Calculated properties

Y2Si3Al3 (space group Pmmm), on the lattice of Y2Ga3Al3 by optB88-vdW → electronic DOS in a window of about ±0.2 eV centered on the Fermi energy 0.458 states/eV per atom
Cd<sub>5</sub>HgS<sub>4</sub>Se<sub>2</sub> (space group P-3m1, #164) by AM05 (remark: doubtful) → electronic DOS in a window of about ±0.4 eV centered on the Fermi energy 0.276 states/eV per atom
Nb<sub>2</sub>Ag (space group P4/nmm, #129) by PBEsol+DMFT → maximum PM-phase persistent d-shell moment 0.170 μB, highest instantaneous on-site magnetic moment of the d electrons 1.787 μB, m*/m<sub>band</sub> 1.126
HgBe<sub>4</sub>S<sub>2</sub>Te<sub>3</sub> (space group R3m, #160) by HISS → computed electronic band gap 0.79 eV